Computed values

Q: What does HSE06 ΔSCF on r2SCAN geometries give for a Ga atom (neighbours O at 1.79, 1.83, 1.86 and 1.94 Å; nearest metal Ga at 2.89 Å; 1.94 Å from the defect) at an O vacancy (charge +2; the missing O was bonded to 3 Ga; nearest metals Ga at 1.9 Å, Ga at 2.1 Å, Ga at 2.4 Å, Ga at 3.5 Å and Ga at 3.5 Å) in amorphous form of Ga2O3 (remark: not checked against measurements; a learned potential made the glass; without the cell's charged background, about 0.2 eV higher per unit of positive charge)?
A: The Ga 2p core-level binding energy shift relative to the Ga average in the defect-free film is -0.03 eV.

Task: estimate the transition-state theory on ωB97M-V//r2SCAN+rVV10 result for the reaction O-H* + AlMe2(OiPr) → O-AlMe(OiPr)* + CH4 (first ligand exchange) on hydroxylated m-HfO2(-111) (2.3 terminal OH, 2.3 bridging OH and 2.3 H2O per nm²) (lateral cell area of 1.31 nm²) (remark: r2SCAN+rVV10 missed its lab check on barriers; other bonds change too).
Answer: log k (base 10, s⁻¹) referenced to the adsorbed state, T = 100 °C 2.2, log k (base 10, s⁻¹) referenced to the adsorbed state, T = 200 °C 4.4, log k (base 10, s⁻¹) referenced to the adsorbed state, T = 300 °C 5.8 and log k (base 10, s⁻¹) referenced to the adsorbed state, T = 400 °C 6.8

Q: What does r2SCAN give for an In atom (bonded to 6 O; 2.46 Å from the defect) at interstitial H (charge -1; as a hydroxyl; nearest metals In at 2.3 Å, In at 2.5 Å, Zn at 2.5 Å, Zn at 2.6 Å and Zn at 2.7 Å) in amorphous oxide with a metal composition of In:Ga:Zn = 2:1:3 (remark: such values missed their lab check, which had only other elements; a learned potential made the glass; metals trap two of the electrons, and in HSE06 such forms are almost never as stable as charge +1)?
A: The ¹¹⁵In NMR quadrupolar coupling parameter C_Q is -218 MHz and the quadrupole asymmetry parameter η is 0.72.

Task: estimate the RPBE on r2SCAN+rVV10 geometries result for an orthorhombic (Pca2_1) ZrO2(111) ferroelectric capacitor with Ru(0001) electrodes at zero bias (6 cation planes thick, hcp Ru strained to fit the film, abrupt single-domain model, polarization counted from cubic fluorite, with 1/2 O added and 1/2 H added for each outermost cation at its top interface, at the bottom electrode) (remark: the same calculation in r2SCAN+rVV10 missed its lab check; includes any change in the interface's bonding).
Answer: Φ_n(P away from electrode) − Φ_n(P toward electrode) -0.18 eV

Task: estimate the HISS result for a complex of a missing gallium atom and sulfur at the nitrogen position (v_Ga–S_N) in GaN (total magnetic moment 2 μB for q = 0 and 1 μB for q = -1) (remark: this method missed its lab check).
Answer: charge-state transition level (0/-1) referenced to the VBM 1.95 eV and charge-state transition level (0/-1) under the CBM 2.10 eV

Q: What does r2SCAN+rVV10 give for one V atom on free-standing monolayer 1H-WSe2 with two neighbouring Se vacancies in the upper face (where it lands from below)?
A: The Bader charge of V is 1.03 e, the Hirshfeld magnetic moment of V is 3.03 Bohr magnetons, the total magnetic moment is 3 Bohr magnetons, the minimum V–Se distance is 2.43 Å and the minimum V–W distance is 3.07 Å.

Q: What does r2SCAN with HSE06 band edges give for the carbon interstitial (C_i) in rhombohedral AlLaO3 (remark: a lower state may be missing; a charge may not be stable; such peaks were too low in GaN)?
A: The E_em (radiative e⁻ capture, initial charge +3) is 1.06 eV.

Q: What does LAK on r2SCAN geometries give for a Zn atom (bonded to 5 O at 1.94 to 2.32 Å) in amorphous Ga-Zn oxide (Ga:Zn = 1:5) (defect-free, quenched sample 3) (remark: such values missed their lab check; a learned potential made the glass)?
A: The C_Q(⁶⁷Zn) is -20.5 MHz.

Q: What does HISS give for a complex of a missing oxygen atom and nitrogen at the oxygen position (v_O–N_O) in cubic In2O3 (M_tot = 0 μ_B at q = +3, M_tot = 1 μ_B at q = +2, metastable state at q = +2) (remark: one charge is never the lowest (negative U); the pair isn't bound at some charges; the host also self-traps holes; such barriers missed their lab check, and real ones can be far lower)?
A: The hole capture barrier E_b (classical, CCD, initial charge state q = +2) is 1.48 eV.

Task: estimate the CCSD(T)//ωB97X-D3(BJ) result for the gas-phase ligand exchange SiH2F2 + BH3 → SiH3F + BH2F (remark: not checked against measurements).
Answer: 298 K reaction enthalpy 5.7 kJ mol⁻¹

Q: What does DD-PBE0 on HSE06 geometries give for a complex of tantalum at the hafnium position and strontium at the hafnium position (Ta_Hf–Sr_Hf) in ZrHfO4 [Pc, #7] (polar orthorhombic phase, Hf and Zr in alternate (001) planes, charge -2, spin 1/2, about C1 symmetry, nucleus: Zr with 7 O at 2.07 to 2.23 Å, 3.44 Å from the atom with the most spin) (remark: hardly checked against measurements for such a metal; the isotropic part lacks core polarization)?
A: The axial hyperfine parameter b of ⁹¹Zr (defined by A∥ = a + 2b) is -0.63 MHz.

Task: estimate the HSE06 result for B on N's site next to N on B's site in h-BN [P63/mmc] (at the measured lattice, charge +1, spin 1/2, about Cs symmetry, nucleus: N with 3 B at 1.41 to 1.46 Å, 2.92 Å from the atom with the most spin).
Answer: smallest-magnitude principal value of the ¹⁴N hyperfine tensor -0.49 MHz, ¹⁴N principal hyperfine coupling constant (middle by magnitude) -0.98 MHz, largest-magnitude principal component of the nitrogen-14 hyperfine interaction 8.90 MHz and part of the ¹⁴N hyperfine constant a_iso due to core-electron spin polarization -3.28 MHz

Q: What does DD-PBE0 on HSE06 geometries give for a complex of yttrium at the aluminum position and titanium at the aluminum position (Y_Al–Ti_Al) in AlN (charge 0, spin 1/2, about Cs symmetry, nucleus: Ti with 4 N at 1.96 to 2.05 Å, part of the defect and with the most spin)?
A: The ∫(ρ↑ − ρ↓) dV over the atom's Voronoi cell is 0.824 electrons.

Task: estimate the ωB97M-V/SMD//B3LYP-D4 result for the intermediate in the aqueous oxidation of the Si-H bond of SiH(SiH3)2-H (a cluster model of silicon) by H2O2 (6 further explicit waters, etchant at 1 mol/L, multistep oxidation; at this point: adduct).
Answer: Wiberg bond index of the Si–H bond to the leaving group 0.79, intrinsic atomic orbital (IAO) charge on the Si center 0.33 e, IAO partial charge of the leaving hydrogen atom -0.25 e and Wiberg bond order of the new Si–O bond 0.25

Task: estimate the r2SCAN result for an O atom (neighbours Ga at 1.82 Å (which has 4 O), Zn at 1.91 Å (4 O), Zn at 1.98 Å (4 O); 3.44 Å from the defect) at an O vacancy holding two H (charge 0; as two H on metals; the missing O was bonded to 2 Ga and 1 Zn; nearest metals Ga at 1.8 Å, Ga at 1.9 Å, Zn at 2.4 Å, Zn at 2.6 Å and Ga at 3.4 Å) in amorphous Ga-Zn oxide (Ga:Zn = 1:1) (remark: not checked against measurements; a learned potential made the glass; includes a lasting rearrangement of the glass; with the core hole its sign may differ).
Answer: initial-state O 1s core-level shift (CLS) from the mean O binding energy in the defect-free film -0.50 eV and defect-induced initial-state shift in the O 1s binding energy of the same atom -0.58 eV

Task: estimate the r2SCAN result for an O atom (neighbours Ga at 1.86 Å (which has 4 O), Ga at 1.92 Å (3 O), In at 2.11 Å (6 O); 3.03 Å from the defect) at an O vacancy with one H 2.7 Å away (charge -1; as H on metal; the missing O was bonded to 1 In, 1 Ga and 1 Zn; the metals nearest to the vacant site are Ga at 1.6 Å, Zn at 1.7 Å, In at 2.3 Å, Zn at 3.2 Å and Zn at 3.7 Å) in amorphous oxide with a metal composition of In:Ga:Zn = 5:1:6 (remark: such values missed their lab check; a learned potential made the glass; it may ionize in a larger cell; metals trap two of the electrons, and in HSE06 such forms are almost never as stable as charge +1).
Answer: C_Q (e²qQ/h) of ¹⁷O 5.12 MHz and quadrupole asymmetry parameter η 0.42

Task: estimate the rev-vdW-DF2//r2SCAN+rVV10 result for the removal of one surface atom as AuI(g) on clean Au(100) surface after uptake of 0.7 I atoms/nm² (A = 1.34 nm² per surface cell) (remark: not checked against measurements; an upper bound).
Answer: energy of removal at the most favourable site found, using surface ligands where any are needed 3.49 eV

Task: estimate the optB88-vdW//rev-vdW-DF2 result for the reaction SiH3Cl* → SiH2Cl* + H* on Si-terminated tetragonal WSi2(112) precovered with 6.4 Br per nm² (1.24 nm² cell) (remark: the same calculation in rev-vdW-DF2 missed its lab check on clean surfaces' barriers; the layer has a lower arrangement that the search missed; the surface itself rearranges; the layer rearranges into a higher form than its reference, and a lower one may exist; the clean surface's value is doubtful; it binds differently on the clean surface).
Answer: difference in gas-referenced transition-state energy between the covered and clean surfaces (covered − clean) 0.90 eV

Task: estimate the rev-vdW-DF2 result for Al(Me-amd)(CH3)2/RuAl(110) (Al/Ru termination) (Me-amd: N,N'-dimethylacetamidinate) (remark: some starts fell apart, so it may be short-lived).
Answer: longest C–N bond in the adsorbed species 1.48 Å, C-C bond length of the adsorbed species 1.50 Å and d_Al–N of the adsorbed species 2.06 Å

Q: What does rev-vdW-DF2//r2SCAN+rVV10 give for the ligand transfer F* + SiCl(CH3)3 → Cl* + SiF(CH3)3, which hands Cl to a top Mg atom (originally bonded to 5 F) on MgF2(110) (1.58 nm² cell) (remark: not checked against measurements; the ligand ends on another atom)?
A: The energy of the separated products relative to the most strongly bound state found is 1.21 eV.

Task: estimate the HSE06 result for a Ga dangling bond (backed by three N) near the interface of SiO2 on the polar faces of Al0.25Ga0.75N (0.6 Å into the Al0.25Ga0.75N from interface 1, the metal face, (0001), of Al0.25Ga0.75N against SiO2, total charge 0, reaction: Ga-H + HF → Ga-F + H2) (remark: one path at one site in one model; may include a change elsewhere in the stack; not checked against measurements).
Answer: E(separated products) − E(separated reactants) -0.55 eV

Task: estimate the ωB97X-D3(BJ) result for the gas-phase oxidative addition NbCp(CO)3 + Si2H6 → Nb(SiH3)2Cp(CO)3.
Answer: reaction entropy ΔS_r (298 K, 1 bar) -177.8 J/(mol K) and ZPE contribution to the enthalpy of reaction 10.9 kJ mol⁻¹

Task: estimate the r2SCAN result for a Ga atom (neighbours O at 1.85, 1.85, 1.85 and 1.87 Å; nearest metal Zn at 3.10 Å; 3.13 Å from the defect) at interstitial H (charge +1; as a hydroxyl; nearest metals Ga at 2.4 Å, Zn at 2.6 Å, In at 3.0 Å, Ga at 3.1 Å and Zn at 3.3 Å) in amorphous oxide with a metal composition of In:Ga:Zn = 1:3:2 (remark: not checked against measurements; a learned potential made the glass; without the cell's charged background, about 0.2 eV higher per unit of positive charge; with the core hole its sign may differ).
Answer: initial-state Ga 1s core-level shift (CLS) from the mean Ga binding energy in the defect-free film 0.35 eV and defect-induced initial-state shift in the Ga 1s binding energy of the same atom 0.60 eV

Task: estimate the CCSD(T)//ωB97X-D3(BJ) result for gas-phase ligand exchange between AlH(C2H5)(CH3) and Zn(C2H5)2 to form AlH(C2H5)2 and Zn(C2H5)(CH3) (remark: not checked against measurements).
Answer: 298 K reaction enthalpy -0.3 kJ mol⁻¹